Computed values

With r²SCAN, we obtain for cubic NH4BPO4F (P213, no. 198) a mean Bader charge (N) of -1.14 e, a mean Bader charge (H) of 0.51 e, a mean Bader charge (B) of 2.48 e, a mean Bader charge (P) of 3.89 e, a mean Bader charge (O) of -1.60 e and a mean Bader charge (F) of -0.87 e. With r²SCAN+rVV10, we obtain for matlockite-type calcium hydride bromide a mean Bader charge (Ca) of 1.53 e, a mean Bader charge (H) of -0.73 e and a mean Bader charge (Br) of -0.79 e.